zero-bias junction of FE Hf₀.₅Zr₀.₅O₂(001) (Pca2_1) with Ti-terminated TiN(111) on both sides, 8 cation planes thick, ordered alloy, rock-salt TiN strained to fit the film, abrupt single-domain model, polarization counted from cubic fluorite, with 1/6 O added for each outermost cation at its top interface, polarized away from the top interface, at the interface that the polarization points toward / r2SCAN+rVV10 (remark: not checked against measurements; the film became distorted at an interface; the film reconstructed here) / surface density of contacts between the film's O and the electrode's Ti 22.7 per nm² / minimum distance between O in the film and Ti in the electrode 2.09 angstrom / average O(film)–Ti(electrode) bond length 2.19 angstrom / surface density of contacts between the film's Hf and the electrode's Ti 12.6 per nm² / minimum distance between Hf in the film and Ti in the electrode 2.86 angstrom / average Hf(film)–Ti(electrode) bond length 3.27 angstrom